1. the reaction (CH3)3CNH2* → (CH3)3CNH* + H* on Mo(110): harmonic transition-state theory on RPBE//rev-vdW-DF2 log10 of the forward rate constant in s⁻¹ (200 °C) 4.7, log10 of the forward rate constant in s⁻¹ (300 °C) 6.1, log10 of the forward rate constant in s⁻¹ (400 °C) 7.1, log10 of the backward rate constant in s⁻¹ (300 °C, per site at unit coverages) 0.5, log10 of the reaction probability per collision from the gas (300 °C) -8.1
2. short-circuited Pt(111)/Hf0.5Zr0.5O2(001)/Pt(111) capacitor with a polar Pca2_1 film, 8 cation planes thick, ordered alloy, fcc Pt strained to fit the film, abrupt single-domain model, polarization counted from cubic fluorite, at the interface that the polarization points away from: r2SCAN+rVV10 (remark: not checked against measurements; the electrode is strained by up to 5.7%; an electrode reconstructed) areal density of contacts from the film's O to the electrode's Pt 7.6 per nm², shortest length of contacts from the film's O to the electrode's Pt 1.98 Å, mean length of contacts from the film's O to the electrode's Pt 1.98 Å, areal density of contacts from the film's Zr to the electrode's Pt 11.4 per nm², shortest length of contacts from the film's Zr to the electrode's Pt 3.30 Å, mean length of contacts from the film's Zr to the electrode's Pt 3.50 Å
3. Hf-alloyed BaTiO3 perovskite with 1 Hf on the Ti sublattice per 8 formula units, stress-free, space group R3m, pseudocubic axes a ≤ b ≤ c: r2SCAN+rVV10 (remark: not checked against measurements; the cell is polar, so this may be a frozen ferroelectric's response; includes local shifts around the defects) ionic polarization from formal charges 20.7 μC/cm²
4. (001) facet of θ-CuAl2, Al-terminated, with adsorbed C2H5, 1.46 nm² cell: rev-vdW-DF2 (remark: not checked against measurements; the surface itself rearranges) mean formation energy per adsorbate (4.1 per nm², against CH4(g) and H2(g)) 0.83 eV, mean formation energy per adsorbate (4.8 per nm², against CH4(g) and H2(g)) 0.85 eV, mean formation energy per adsorbate (5.5 per nm², against CH4(g) and H2(g)) 0.89 eV, mean formation energy per adsorbate (6.2 per nm², against CH4(g) and H2(g)) 0.98 eV, mean formation energy per adsorbate (8.2 per nm², against CH4(g) and H2(g)) 1.26 eV, mean formation energy per adsorbate (8.9 per nm², against CH4(g) and H2(g)) 1.44 eV
5. α-quartz SiO2(0001) with 9.7 geminal silanols per nm², etch step (*O)2Si(OH)2 + HF(g) → (*O)SiF(OH)2 + *OH (HF breaking the Si-O back bond, with a neighbouring group of the surface as the proton's relay), 1.44 nm² cell: r2SCAN+rVV10 (remark: this method missed its lab check on barriers; a higher saddle may lie on the way) activation barrier (from the adsorbed state) 1.77 eV, transition-state energy (relative to the separated reactants) 1.19 eV, reverse barrier 0.76 eV
6. otherwise Cl-passivated Si(001)-(2 × 1) surface, reaction SiH3CH3(g) → SiH3* + CH3* (dissociative adsorption) at the two atoms of one dimer (bare Si and bare Si), 2.36 nm² cell: transition-state theory on rev-vdW-DF2//r2SCAN+rVV10 (remark: r2SCAN+rVV10 missed its lab check on barriers; a higher saddle may lie on the way) log10 of the rate of crossing the barrier in s⁻¹ (from the gas at 1 Torr, per free site, 400 °C) -2.7, log10 of the rate of crossing the barrier in s⁻¹ (from the gas at 1 Torr, per free site, 600 °C) -1.7, log10 of the rate of crossing the barrier in s⁻¹ (from the gas at 1 Torr, per free site, 800 °C) -1.0, log10 of the rate of crossing the barrier in s⁻¹ (from the gas at 1 Torr, per free site, 1000 °C) -0.5, log10 of the rate constant of crossing the barrier in s⁻¹ (from the adsorbed state, 400 °C) 2.8, log10 of the rate constant of crossing the barrier in s⁻¹ (from the adsorbed state, 600 °C) 4.9
7. pristine TiN(100), reaction Mo(cht)(CO)3 → C10H7MoO3* + H* (by C-H scission, with the H going to the surface's N; Mo(cht)(CO)3 = tricarbonyl(cycloheptatriene)molybdenum), 1.16 nm² cell: RPBE//r2SCAN+rVV10 (remark: r2SCAN+rVV10 missed its lab check on barriers) transition-state energy (relative to the separated reactants) 2.11 eV
8. the reaction SiH2I2* → SiH2I* + I* on Si-terminated NbSi2(10-12): harmonic transition-state theory on optB88-vdW//rev-vdW-DF2 (remark: the same calculation in rev-vdW-DF2 missed its lab check on barriers; a bond is so stretched that an adsorbate may be little more than its pieces; it probably has a faster way to split) log10 of the backward rate constant in s⁻¹ (300 °C, per site at unit coverages) 6.5
9. the reaction NO* → N* + O* on Si-terminated Mo3Si(110): optB88-vdW//rev-vdW-DF2 (remark: not checked against measurements) reaction energy (each species adsorbed separately) -2.15 eV
10. CHCHC(a) → CCHC(a) + H(a) on the Al-terminated (110) face of Al3Ta: rev-vdW-DF2 (remark: this method missed its lab check; a much lower path may exist) activation barrier from the adsorbed reactant 1.34 eV
11. a-InZnO (In:Zn = 1:3), O atom (neighbours Zn at 1.91 Å (which has 5 O), Zn at 1.99 Å (4 O), Zn at 2.05 Å (4 O), In at 2.11 Å (5 O)), defect-free, quenched sample 4: HSE06 ΔSCF on r2SCAN geometries (remark: not checked against measurements; a learned potential made the glass) core-level O 1s binding-energy shift (relative to its element's mean in the defect-free film) -0.12 eV
12. InGaZnO4 in the amorphous phase, Zn atom (bonded to 4 O; 3.93 Å from the defect) at interstitial H (charge -1; as H on metal; nearest metals Zn at 1.8 Å, In at 1.8 Å, In at 2.6 Å, In at 3.2 Å and Ga at 3.3 Å): r2SCAN (remark: not checked against measurements; a learned potential made the glass; usually not the lowest form at this charge; includes a lasting rearrangement of the glass; without the cell's charged background, about 0.2 eV higher per unit of positive charge; with the core hole its sign may differ) initial-state Zn 1s binding-energy shift (relative to its element's mean in the defect-free film) 0.18 eV, initial-state Zn 1s binding-energy shift (relative to the same atom without the defect) 0.03 eV
13. fluorinated monoclinic ZrO2(-111) surface at a F coverage of 18.0 nm⁻², reaction Zr* + THF(g) → Zr(THF)* at a top Zr atom (originally bonded to already come out onto the surface, 6.4 Å from its site, and has 6 F), in a rebuilt form of the surface, 1.33 nm² cell: rev-vdW-DF2//r2SCAN+rVV10 (remark: not checked against measurements; includes a rearrangement of the surface; the surface has many rebuilt forms, and lower ones may exist; the surface is metastable, as it has a lower form) reaction energy of the ligand's uptake -1.36 eV
14. isolated Te⁰–Pt⁰ atom pair, lowest electronic state found, relative to the separate atoms: scalar-relativistic LDA (remark: not checked against measurements) interaction energy (0.9 Å apart) 508.8 eV, interaction energy (1 Å apart) 320.6 eV, interaction energy (1.1 Å apart) 204.4 eV
15. ZrHfO4 [Pc], native O interstitial adjacent to a native O interstitial (O_i–O_i), an ordered alloy, in its lowest form at each charge: r2SCAN (remark: not checked against measurements) lowest principal value of the elastic dipole (positive if it expands the crystal) (charge 0) 11.4 eV, middle principal value of the elastic dipole (positive if it expands the crystal) (charge 0) 11.9 eV, highest principal value of the elastic dipole (positive if it expands the crystal) (charge 0) 25.6 eV
16. L21 Zn2AuAg, (110) top surface, current in that plane and perpendicular to [1-10], single crystal with fully diffuse surfaces: r2SCAN + a Boltzmann size-effect model (remark: not checked against measurements; its bulk resistivity comes from a calculation that missed its lab check) thin-film resistivity at 295 K (5 nm thick) 12.7 μΩ cm, thin-film resistivity at 295 K (10 nm thick) 9.99 μΩ cm, thin-film resistivity at 295 K (20 nm thick) 8.35 μΩ cm
17. β-ZrF4(-111) slab, reaction Zr* + NH3(g) → Zr(NH3)* at a top Zr atom (originally bonded to 6 F), 1.80 nm² cell: RPBE//r2SCAN+rVV10 (remark: not checked against measurements; a state may be metastable) reaction energy of the ligand's uptake -0.60 eV
18. bond scission of adsorbed CH3N(C)CH2 that gives CH3N(C)CH* and H* on ruthenium (0001): rev-vdW-DF2 (remark: this method missed its lab check) activation barrier from the adsorbed reactant 0.63 eV
19. gaseous GeH3(SiH3): PBE0-D3(BJ) Ge-H distance (centre to ligand) 1.529 Å, Ge-Si distance (centre to ligand) 2.370 Å, intrinsic atomic orbital charge on the central Ge 0.19 e, Bader charge on the central Ge 0.84 e
20. Cu3Al [Pmmn], with the a axis shorter than b: r2SCAN (remark: not checked against measurements) Schottky defect formation energy per formula unit (defects far apart) 4.50 eV, antisite pair formation energy (defects far apart) 0.73 eV, Cu Frenkel pair formation energy (defects far apart) 4.24 eV, Al Frenkel pair formation energy (defects far apart) 5.36 eV
21. Al(CH3CH(CH2)CH3)(iPr-amd) adsorbed on Al/Ni-terminated NiAl(110), iPr-amd: N,N'-diisopropylacetamidinate: rev-vdW-DF2 shortest bond from adsorbate Al to surface Ni 2.38 Å, shortest bond from adsorbate Al to surface Al 2.95 Å, shortest bond from adsorbate N to surface Al 2.18 Å, longest Al-C bond length within the adsorbate 2.46 Å, longest C-C bond length within the adsorbate 1.53 Å, longest Al-N bond length within the adsorbate 2.04 Å
22. c-BN, interstitial H diffusion, path: the lowest for long-range travel, charge +1: r2SCAN (remark: not checked against measurements) migration barrier at a hydrostatic volume change of -1.5% 0.320 eV, migration barrier at a hydrostatic volume change of +1.5% 0.441 eV, migration barrier at -2% biaxial strain in the (001) plane in the most favourable orientation 0.249 eV, migration barrier at +2% biaxial strain in the (001) plane in the most favourable orientation 0.508 eV, migration barrier at -1% strain under uniaxial stress along [110] in the most favourable orientation 0.372 eV, migration barrier at +1% strain under uniaxial stress along [110] in the most favourable orientation 0.479 eV
23. AlPt [P213], freestanding 0.73 nm thick membrane with (100) surface orientation, made, 6 atomic layers, both faces Al/Pt-terminated and cut 0.92 Å above the next Al/Pt layer: RPBE on rescaled r2SCAN geometries (remark: this method missed its lab check on elements' work functions) work function 4.43 eV
24. the gas-phase reaction InMe2(tBu) → InMe2 + tBu: r2SCAN-D4//PBE0-D3(BJ) (remark: not checked against measurements) bond dissociation enthalpy at 298 K 181.3 kJ/mol